| Compound | Space group | Case | Functional | Remark | Surface energy per unit area [J/m^2] |
|---|---|---|---|---|---|
| CaSb(11-20) surface | R3m, #160 | slab thickness = 7.2 Å | DFT (r2SCAN) | - | 0.8 |
| Zr2N2S | P-3m1 | (11-20) surface, 5.4 Å film | PET-OMat-S (machine-learned potential) | - | 1.5 |
| Zr3N(10-10) surface | R-3c, #167 | slab thickness = 8.1 Å | MACE-MPA-0 (machine-learned potential) | - | 1.9 |
| Nb2W2Mo(010) surface | Fmm2, #42 | slab thickness = 9.0 Å | HISS | doubtful: it includes the strain energy of another functional's geometry | 3.2 |
| NiNbO4(110) surface | I41md, #109 | slab thickness = 9.3 Å | hybrid DFT (HSE06) | doubtful: it includes the strain energy of another functional's geometry | 0.7 |
| YNi4Ga2Al(10-10) surface | R-3m, #166 | slab thickness = 5.8 Å | SevenNet-l3i5 (machine-learned potential) | - | 1.5 |
| V4AuSiC2(11-20) surface | P-6m2, #187 | slab thickness = 7.3 Å | DFT (PBEsol) | - | 2.9 |
| Pd5Au4Ag2(010) surface | P-1, #2 | slab thickness = 4.8 Å | HSEsol | doubtful: it includes the strain energy of another functional's geometry | 1.5 |
| La4RuIr(100) surface | Cmmm, #65 | slab thickness = 4.7 Å | HISS+SOC | doubtful: it includes the strain energy of another functional's geometry | 0.8 |
| Sc3C(11-20) surface | R-3m, #166 | slab thickness = 9.8 Å | r2SCAN+rVV10 | doubtful: it includes the strain energy of another functional's geometry | 1.7 |
| Sc5Pd4Au(101) surface | P4/mmm, #123 | slab thickness = 12.8 Å | hybrid DFT (HSE06) | doubtful: it includes the strain energy of another functional's geometry | 1.6 |
| NbW2Mo4(100) surface | Fmmm, #69 | slab thickness = 6.3 Å | DFT (r2SCAN) | - | 3.6 |